Computed values

* hydroxylated α-quartz SiO2(0001) (9.7 geminal silanols/nm²), etch step (*O)SiCl3 + HF(g) → *OH + SiCl3F(g) (HF breaking the last Si-O back bond; once the site has reacted with 1 HCl), A_cell = 1.44 nm²: RPBE//r2SCAN+rVV10 (remark: r2SCAN+rVV10 missed its lab check on barriers; a higher saddle may lie on the way) ΔE‡ relative to the adsorbed reactants 1.54 eV, ΔE_TS vs. isolated reactants 1.34 eV, reverse activation barrier with respect to the adsorbed final state 2.78 eV
* Pca2₁ HfO2 with Zr on 50% of cation sites, the dopants filling neighbouring cation planes one after another along b, Hf16Zr16O64 supercell, zero stress: r2SCAN+rVV10 (remark: not checked against measurements) K_VRH 221 GPa, G_H 116 GPa
* amorphous InGaZnO4 quenched at 3 K/ps, In atom (bonded to 6 O; 3.94 Å from the defect) at an O vacancy (charge 0; the missing O was bonded to 2 In and 1 Ga; nearest metals Ga at 1.6 Å, In at 1.8 Å, In at 2.4 Å, Ga at 3.3 Å and Zn at 3.4 Å): r2SCAN (remark: such values missed their lab check, which had only other elements; a learned potential made the glass) C_Q(¹¹⁵In) 149 MHz, η_Q 0.27
* Si3N4 in P63/m, β-Si3N4-type structure, in shear on (11-20) along [0001], other stresses relaxed: r2SCAN small-strain shear modulus 110 GPa
* otherwise H-terminated 4H-SiC(000-1) with bilayer steps, reaction SiH3Cl(g) → SiH3* + Cl* (dissociative adsorption; SiH3 goes to the C atom and Cl to the Si atom) at an atom of a step's edge and a top atom bonded to it (bare Si and bare C), in-plane supercell area 2.62 nm²: rev-vdW-DF2//r2SCAN+rVV10 (remark: not checked against measurements) adsorption energy prior to reaction, negative for binding -0.36 eV, reaction energy relative to the separated reactants -3.15 eV
* CHC(a) → CH(a) + C(a) on the iridium (211) surface: rev-vdW-DF2 (remark: this method missed its lab check) activation energy (E_a) relative to the adsorbed reactant state 1.35 eV
* gas-phase dissociative ionization e⁻ + BH(NMe2)2 → BH(NMe2) + NMe2⁺ + 2 e⁻: PBE0-D3(BJ)//ωB97X-D3(BJ) (remark: not checked against measurements; a ground state's spin is unsure; the ion is taken intact, though it has a lower isomer) 0 K thermochemical threshold energy 13.32 eV
* elementary step CCHCHCHO* + O* → CCHCCHO* + OH* on Mo(321): harmonic transition-state theory on optB88-vdW//rev-vdW-DF2 (remark: the same calculation in rev-vdW-DF2 missed its lab check on barriers) common logarithm of the rate constant of the forward reaction in s⁻¹ per site, at 200 °C and unit coverages -4.1, common logarithm of the rate constant of the forward reaction in s⁻¹ per site, at 300 °C and unit coverages -1.1, common logarithm of the rate constant of the forward reaction in s⁻¹ per site, at 400 °C and unit coverages 1.0, base-10 logarithm of the per-site reverse rate constant in s⁻¹ at 300 °C and unit coverages 1.1
* CF3C(O)O(ads) → CF2C(O)O(ads) + F(ads) on the Ru(0001) surface: RPBE//rev-vdW-DF2 (remark: not checked against measurements) ΔE_rxn (species adsorbed separately) 0.21 eV
* hydroxylated monoclinic HfO2(-111) slab carrying 2.3 bridging and 2.3 terminal OH groups per square nanometer, band of the bend of OH bonded to two Hf (the 3rd highest in wavenumber of 4 such; one mode per cell) at the reacting site after the step O-H* + WF6 → O-WF5* + HF, 1.3 nm² per periodic cell: r2SCAN+rVV10 (remark: not checked against measurements; the product may have lower forms; less sure, as it couples to atoms that were held) integrated IR absorption intensity per cell, polarised along the surface normal 48 km/mol
* gas-phase reaction MoO2Cl2 → MoOCl2 + O: a collision-limit estimate on ωB97M(2)//PBE0-D3(BJ) with Lindemann falloff (remark: not checked against measurements) decadic logarithm of the maximum rate coefficient in s⁻¹ at 300 °C in 100 Pa of N2 -37.9
* a-Ga-Zn-O (cation ratio Ga:Zn = 1:1), O atom (bonded to 2 Ga and 1 Zn at 1.80 to 1.93 Å), undefected host, quenched structure no. 1: LAK on r2SCAN geometries (remark: such values missed their lab check; a learned potential made the glass) ¹⁷O quadrupolar coupling constant C_Q 5.23 MHz